First-principles data

- the gas-phase dissociation Zn(acac)2⁻ → Zn(acac) + acac⁻, acac: acetylacetonato: ωB97M-V//ωB97X-D3(BJ) (remark: not checked against measurements) energy of dissociation at 0 K 1.59 eV
- clean Mo(110) surface, ethanethiol adsorbed, simulation cell cross-section 1.12 nm²: r²SCAN+rVV10 non-dissociative adsorption energy (negative if bound) -1.92 eV
- mono-F-terminated Si(111), one F per top-layer Si, etch step (*Si)3Si• + NF3(g) → (*Si)3SiF + NF2(g) (the dangling bond taking F from NF3), 1.15 nm^2 surface supercell: transition-state theory on rev-vdW-DF2//r²SCAN+rVV10 (remark: r2SCAN+rVV10 missed its lab check on barriers; semilocal DFT tends to lower or remove radicals' barriers) lg(r/s⁻¹) per free surface site at 25 °C, starting from the gas at a pressure of 1 Torr 4.1, lg(r/s⁻¹) per free surface site at 250 °C, starting from the gas at a pressure of 1 Torr 3.6, lg(r/s⁻¹) per free surface site at 600 °C, starting from the gas at a pressure of 1 Torr 3.5
- AsCl3 → AsCl2 + Cl (gas phase): B2GP-PLYP-D3(BJ)//ωB97X-D3(BJ) (remark: not checked against measurements) BDE at 0 K 3.10 eV
- orthorhombic titanium disilicide (TiSi2) [Fddd, No. 70], Au diffusion via vacancies, substitutional on the Si site, paired with a Si vacancy, a < b < c setting, chemical potentials limited by the elemental phases or spontaneous vacancy formation, competing compounds neglected: r2SCAN meta-GGA (remark: this method missed its lab check; diffusion in real samples may be far faster) Ti-rich activation energy for diffusion via equilibrium vacancies 2.04 eV, Si-rich activation energy for diffusion via equilibrium vacancies 2.83 eV
- a-In–Ga–Zn–O with cation ratio In:Ga:Zn = 3:1:1, O atom (bonded to 4 In and 1 Ga; to 3 In and 1 Ga without the defect; 3.44 Å from the defect) at interstitial H (charge +1; as a hydroxyl; nearest metals In at 2.5 Å, Zn at 2.6 Å, In at 2.8 Å, In at 2.8 Å and Zn at 2.8 Å): LAK on r²SCAN geometries (remark: such values missed their lab check; a learned potential made the glass; includes a lasting rearrangement of the glass) oxygen-17 quadrupolar coupling C_Q -2.67 MHz
- YNiB4 [I4/mmm], r2SCAN structure: PBEsol + Boltzmann transport with a constant mean free path (remark: the same calculation in r2SCAN missed its lab check; a component's sign depends on the scattering that is assumed) low-field ordinary Hall constant at 295 K for a field applied along the a direction (positive if hole-like) -1.54 ×10⁻¹⁰ m³/C, low-field ordinary R_H (295 K, H ∥ c) -10.9 ×10⁻¹⁰ m³/C, direction-averaged ordinary low-field Hall coefficient R_H at 295 K (negative for electrons) -4.66 ×10⁻¹⁰ m³/C
- ilmenite SmAlO3, R-3 structure at its equilibrium lattice parameters: r²SCAN+rVV10 (remark: not checked against measurements; the ilmenite-type cell's phonons weren't tested) average length of the bonds to samarium 2.312 angstrom, effective number of neighbours coordinating samarium 5.4, average length of the bonds to aluminum 1.942 angstrom, effective number of neighbours coordinating aluminum 5.9